In the lab, ZnSnSb2 (I-42d) shows a band gap of 0.4 eV (chalcopyrite, 298 K). Hartree-Fock gives chalcopyrite zinc tin antimonide (remark: doubtful) a theoretical band gap of 5.50 eV.

PBEsol predicts that zinc cyanamide (ZnCN2) (R-3m) has a bulk modulus of 123 GPa.

HSE06 gives Cs3AgTe (P63/m) (-1.5% uniaxial strain along [0001]) a volume of 50.0 Å³ per atom.

r²SCAN predicts that Zn3Mg3GeSe8 (C2/m) has a volume of 20.8 Å³ per atom.

r²SCAN predicts that ZrLiRb2OF5 (I4mm) has a theoretical band gap of 5.56 eV.

rSCAN predicts that RbK2H2F (I4/mmm) has a formation energy of -1.13 eV per atom.

PBEsol predicts that Mo3Nb3N4 (P4mm) has a density of states within about 0.2 eV of the Fermi level of 0.389 states/eV per atom.

DD-r2SCANH gives CaBaS2 (R-3m) (under biaxial strain of +1.6% in the (0001) plane) a theoretical smallest direct gap of 4.308 eV.